Calculated properties

non-crystalline 60In2O3-21.8Ga2O3-18.2SnO2 (mol%) / r2SCAN+rVV10 (remark: a learned potential made the glass) / density: 6.600 g/cm³ / Young's modulus: 120 GPa / mean coordination of the cations: 5.46 / mean bond length: 2.098 Å / formation energy: -1.84 eV/atom